DFT results

baddeleyite-type HfO₂, P-on-O substitution, charge state +1, at the O site coordinated by 3 Hf at 2.04–2.14 Å; r2SCAN (remark: such values missed their lab check, which had only other elements; the frozen core may make Hf's shifts 10 to 20% too large); initial-state Hf 4f binding-energy shift from the perfect crystal (one atom 2.3 Å from the defect's centre, the lower in value of 2 sorts there) -0.02 eV; initial-state Hf 4f binding-energy shift from the perfect crystal (one atom 2.3 Å from the defect's centre, the higher in value of 2 sorts there) 0.10 eV; initial-state Hf 4f binding-energy shift from the perfect crystal (one atom 2.7 Å from the defect's centre) 0.44 eV; initial-state Hf 4f binding-energy shift from the perfect crystal (one atom 3.2 Å from the defect's centre) 0.14 eV